## NaLiCl2 (space group P4/mmm)
r2SCAN results
m_h* (harmonic average over directions): 1.230 m0

## NaScO2 (space group I41/amd), Lu substituting for Sc, 1 in 8
PBEsol results
energy of substitution: 0.08 eV